DFT-LDA predicts that niobium subcarbide (#164) ((112̄0) in-plane biaxial strain of +2%) has a density of states N(E) averaged over approximately EF ± 0.2 eV of 0.472 states/eV per atom and a ⟨vF⟩ of 2.744 10⁵ m/s.